Calculated properties

According to r2SCAN, an oxygen divacancy (V_O–V_O) in beta-Ga2O3 (#12) (3-fold Ga-coordinated O site (mean distance 1.91 Å) and 3-fold Ga-coordinated O site (mean distance 1.87 Å), total magnetic moment 1 μB for q = +3 and 0 μB for q = +2, metastable configuration for q = +3) (remark: one charge is never the lowest (negative U); the pair isn't bound at some charges; one charge would lose its carrier to a band; the host also self-traps holes; such energies were too low in their lab check) has a vertical absorption energy for exciting a valence band electron to the defect at charge +3 of 1.38 eV.
According to HISS, substitutional cadmium on the hafnium site (Cd_Hf) in monoclinic HfO2 (spin state with total moment 1 μB for defect charge +1 and 0 μB for defect charge 0) (remark: the same atoms are lower as another defect; the host also self-traps holes; such values missed their lab check) has a vertical absorption energy for exciting a valence band electron to the defect at charge +1 of 2.59 eV.
At the r2SCAN level, Ir on Ga's site in InGaZnO4 (P2/m) (with its cations ordered, net spin 1 μB at charge +1 and 2 μB at charge 0) (remark: such energies were too low in their lab check) shows an E_abs for electron photoemission to the conduction band from q = 0 (vertical) of 1.40 eV and a vertical photoluminescence energy for hole capture at charge 0 of 0.40 eV.
At the r2SCAN level, substitutional platinum on the gallium site (Pt_Ga) in hexagonal GaN (spin state with total moment 2 μB for defect charge -1 and 1 μB for defect charge -2) (remark: one charge would lose its carrier to a band; such energies were too low in their lab check) shows an E_abs for electron photoemission to the conduction band from q = -2 (vertical) of 0.59 eV and a vertical photoluminescence energy for hole capture at charge -2 of 1.77 eV.
According to HSE06, F on C's site in 4H-SiC (P63mc) (on the quasi-cubic site of C, net spin 0 μB at charge +1 and 1 μB at charge 0) (remark: such energies were too low in their lab check) has an E_abs for electron photoemission to the conduction band from q = 0 (vertical) of 1.00 eV and a vertical photoluminescence energy for hole capture at charge 0 of 2.14 eV.
According to HISS, a pair made of hydrogen at an interstitial site and substitutional boron on the silicon site (H_i–B_Si) in beta-Si3N4 (spin-polarized, total moment 0 μB at charge state 0 and 1 μB at charge state -1, not the lowest-energy structure but a metastable one at charge state -1) (remark: it has rearranged away from the named sites; one charge is never the lowest (negative U); such values missed their lab check) has an E_abs for electron photoemission to the conduction band from q = -1 (vertical) of 2.46 eV and a vertical photoluminescence energy for hole capture at charge -1 of 4.17 eV.
At the HSE06 level, substitutional antimony on the aluminum site (Sb_Al) in sapphire (Al2O3) (spin-polarized, total moment 1 μB at charge state -3 and 0 μB at charge state -4, not the lowest-energy structure but a metastable one at charge state -3) (remark: one charge is never the lowest (negative U); an unsure charge correction; such energies were too low in their lab check) shows an E_abs for electron photoemission to the conduction band from q = -4 (vertical) of 2.36 eV and a vertical photoluminescence energy for hole capture at charge -4 of 5.76 eV.
At the DD-r2SCAN level, substitutional mercury on the zirconium site (Hg_Zr) in m-ZrO2 (spin state with total moment 0 μB for defect charge +2 and 1 μB for defect charge +1) (remark: the host also self-traps holes; such values missed their lab check) shows a vertical absorption energy for exciting a valence band electron to the defect at charge +2 of 2.08 eV.